Crystal  System  Theory  Remark  Shortest Hf–O bond length [Å]  Longest Hf-O bond distance [Å]  d(Hf–O_ads) [Å]
monoclinic HfO2(-111) hydroxylated to 2.3 bridged and 2.3 terminal OH groups/nm²  surface Hf atom (bonded to 5 O, and to O of the adsorbate; 1.6 Å below the adsorbate-free surface's top heavy atom) beside intact adsorbed CF3COOH, adsorption density 0.76 nm⁻²  r2SCAN+rVV10  at best metastable, as a reacted form is lower; a bond of the surface opens  2.02  2.13  2.07